With r2SCAN meta-GGA, we obtain for cubic AlTc2Si in Fm-3m a formation energy of -0.36 eV per atom.

Calculations on trigonal Tl2SeO3 in P-3m1 with r2SCAN meta-GGA yield a density of 7.09 g/cm³, an energy above competing phases of -25 meV/atom and a cohesive energy of 3.41 eV/atom.